Calculated properties

DFT-PBEsol predicts that WZ indium(III) phosphide (11-20) (4.1 Å film) has an electron affinity of 3.7 eV. As measured, InP (cubic, F-43m) has an electron affinity of 4.4 eV.

HSE06@PBE gives the (001) surface of LiAlO2 in P41212 (4.7 Å film) a calculated smallest direct gap of 5.081 eV.

HSE06@PBE gives a nanosheet of ordered GeS0.25Se0.75 in Pmc2_1, #26 (1 layer) an ionization potential of 4.8 eV.

DFT-PBE gives TaSiC2 in P3m1, #156 a density of states within about 0.4 eV of the Fermi level of 0.313 states/eV per atom.

PW91 predicts that the (010) surface of MoAl2 in Cmmm (12.1 Å film) has a density of states within about 0.2 eV of the Fermi level of 0.931 states/eV per atom.

HSE06@PBE predicts that alpha-cristobalite silicon dioxide (001) (8.8 Å film) has a calculated band gap of 5.5 eV. Measurements on bulk SiO2 (amorphous) find a band gap of 8.9 eV (approximate).

DFT-r2SCAN predicts that fluorite-type titanium dihydride (110) (10.9 Å film) has a work function of 3.1 eV.

PBE+D3(BJ) gives CdZn2S2Se (11-20) in P3m1, #156 (3.9 Å film) an ionization potential of 6.0 eV.